Calculated properties

Task: estimate the r2SCAN result for Al2C3N3Ti8 (P-3m1).
Answer: volume per atom 11.7 Å^3/atom

Task: estimate the r2SCAN result for ordered Sr0.25Ca0.75Ni2 (R3m).
Answer: density of states at the Fermi energy 0.78 per eV per atom

Task: estimate the r2SCAN result for YAl2Si2 (P-3m1).
Answer: CIE 1976 lightness 73, a* value 0.00, CIELAB yellow-blue coordinate b* -2 and metric chroma C*ab 2

Q: What does r2SCAN give for In2SbSc5 (I4/mcm)?
A: The DOS at EF with SOC is 0.73 per eV per atom.

Q: What does r2SCAN give for PtRhTaV (Pmmm)?
A: The density of states at the Fermi energy is 0.56 per eV per atom.

Q: What does r2SCAN give for Ba4GdPt3O12 (C2/m)?
A: The magnitude of the Gd spin magnetic moment with spin-orbit coupling is 6.78 μB and the total spin magnetic moment with spin-orbit coupling is 6.33 μB per formula unit.

Task: estimate the r2SCAN result for the 121Sb Mössbauer spectrum of LaO2SbY (I4mm).
Answer: Sb Mössbauer isomer shift with respect to InSb -0.48 mm/s, antimony nuclear quadrupole coupling e²Qq 15.89 mm/s, EFG Vzz (Sb) -36.2 ×10²¹ V/m² and Sb-site field-gradient asymmetry parameter 0.00

Task: estimate the r2SCAN result for La3Ge3Si2 (Cmcm).
Answer: CIE 1976 lightness 77, a* value 2, CIELAB yellow-blue coordinate b* 6 and metric chroma C*ab 6

Task: estimate the r2SCAN+U result for TlUBr4 (C2/c).
Answer: electron effective mass mn* (density of states) 2.4 m_e, conduction band effective density of states Nc at 300 K 9.4e+19 cm^-3, energy distance to the next-lowest conduction band with the same spin orientation 1.45 eV, exchange splitting between the conduction band minima of the two spin channels 1.21 eV, valence-band hole effective mass 0.30 m_e and density-of-states mass md* for holes 1.2 m_e

Q: What does HSE06 give for F6MoNa (C2/m)?
A: The calculated bandgap is 2.22 eV.

Task: estimate the r2SCAN+U result for Li4Fe2Ti3V3O16 (P1).
Answer: iron 3d occupation number per atom 5.6, mean energy of the filled iron 3d states measured from the valence band edge -7.11 eV, titanium 3d occupation number per atom 1.9, mean energy of the filled titanium 3d states measured from the valence band edge -4.97 eV, vanadium 3d occupation number per atom 3.1 and mean energy of the filled vanadium 3d states measured from the valence band edge -3.01 eV

Q: What does r2SCAN give for ordered Mg0.25Zn0.75CO3 (R-3)?
A: The Bader volume averaged over Mg sites is 4.7 Å³, the Bader volume averaged over Zn sites is 8.7 Å³, the Bader volume averaged over C sites is 2.8 Å³ and the Bader volume averaged over O sites is 12.0 Å³.

Q: What does r2SCAN give for AgAuSe (Cmcm)?
A: The volume per atom is 23.8 Å^3/atom.

Task: estimate the HSE06 result for Ac2O6Pu (Pnnm).
Answer: calculated bandgap 2.77 eV

Task: estimate the r2SCAN result for GeNi2Sc2 (C2/c).
Answer: worst-axis resistivity scaling figure of merit ρ0 × λ 26.5 ×10⁻¹⁶ Ω m²

Q: What does r2SCAN + SOC give for F6GaKPb (P312)?
A: The SOC-induced valence-band spin splitting is 7 meV and the conduction-band spin splitting is 0.00 meV.